Compound & Symmetry & Case & Method & Remark & Result & experiment \\
\hline
Sm$_{2}$RhGe$_{3}$ & Fmmm & - & r2SCAN & 4f moments left out & net moment 0.0 μB per atom & - \\
monoclinic LaPO$_{4}$ & - & - & HSE06 & - & calculated least direct gap 7.61 eV & band gap = 8.7 eV \\
Cd2SnSiAs4 & I-4 & Bi on Sn's site & the study of a defect (r2SCAN+rVV10, along one configuration coordinate) & - & width of the defect's emission band at half its height, at 300 K 0.18 eV; defect's Huang-Rhys factor 3.7 & - \\
BiMg2O4 & P2221 & carriers: electrons & HSE06 & - & least vertical distance from the electrons' band to the next, near its edge, in HSE06, up to 5 eV 0.22 eV & - \\
MgPd$_{2}$In$_{3}$ (110) surface & Fd-3m & - & r2SCAN & - & surface energy 0.8 J/m² & - \\
α-NaVO$_{3}$ & - & neutral Va$_\text{V}$, V-rich & r2SCAN+U & - & defect formation energy 10.6 eV & - \\
Pr$_{3}$CuSi$_{3}$ & Imm2 & - & PBEsol & - & volume 22 Å³ per atom & - \\
SrBe(PO$_{4}$)F & P2$_{1}$/c & - & G0W0 from r2SCAN & - & calculated band gap by G0W0 9.73 eV & - \\
Sr3LaZnRuO8 & Amm2 & - & r2SCAN+rVV10 & the magnetic order is undecided & largest atomic moment 1.51 μB; magnetisation 0.00 T; lead of parallel spins over the best other order -7 meV per magnetic atom & - \\
chalcopyrite AgGaSe2 & I-42d & neutral Ag vacancy & r2SCAN & - & change of the net moment by a vacancy 0.00 μB & - \\
HgIn$_{4}$Te$_{3}$ & P2/c & - & r2SCAN+rVV10 & - & volume 29 Å³ per atom & - \\
CaCu$_{32}$Hg$_{15}$O$_{64}$ & I-4 & - & r2SCAN+U & - & net moment 0.0 μB per atom & - \\
Fe$_{9}$Co$_{7}$ & Pm-3m & - & r2SCAN+rVV10 & - & largest atomic moment 3.03 μB; magnetisation 2.49 T; size of the spin polarisation at Fermi level 24 %; lead of parallel spins over the best other order 115 meV per magnetic atom & - \\
Mg$_{7}$ZnV$_{8}$O$_{16}$ & P-1 & - & HSE06 & - & net moment 0.0 μB per atom & - \\
Ge4TeSe3 & R3m & (10-11) surface & r2SCAN+rVV10 & may be polar & surface energy 0.3 J/m² & - \\
Yb3B5O12 & Pmna & - & HSE06 & the magnetic order is undecided & largest atomic moment 0.98 μB; magnetisation 0.19 T; lead of parallel spins over the best other order 0.0 meV per magnetic atom & - \\
Mg2IrCu3 & R-3m & (10-11) surface & PBEsol & - & work function 3.6 eV & - \\
Ni4Ge3Si & P21/m & (012) surface & RPBE & - & adsorption energy of H by RPBE -0.43 eV; adsorption energy of Cl by RPBE -1.25 eV; adsorption energy of H less that of Cl by RPBE 0.82 eV & - \\
Co$_{11}$AuGa$_{24}$ & I4/mmm & - & r2SCAN & - & volume 15 Å³ per atom & - \\
SrRhSb & P21/c & - & r2SCAN & - & shear modulus 21 GPa; Young's modulus 55 GPa & - \\
TmTi$_{2}$Pd$_{9}$ (001) surface & P4/mmm & sites: 2 & RPA, on RPBE's structures & - & adsorption energy of H in the RPA -0.53 eV & - \\
Ir$_{3}$AsSe$_{7}$ (11-20) surface & R3 & - & RPBE & - & adsorption energy of H by RPBE -0.478 eV; adsorption energy of CO by RPBE -1.80 eV; adsorption energy of H less that of CO by RPBE 1.32 eV & - \\
Zn$_{2}$InSbO$_{6}$ & R3 & - & HSE06 & - & calculated least direct gap 3.06 eV; calculated band gap with spin-orbit coupling 3.06 eV & - \\
Ca8La8NiCo7Nb8O48 & P1 & - & r2SCAN+U & - & bulk modulus 159 GPa & - \\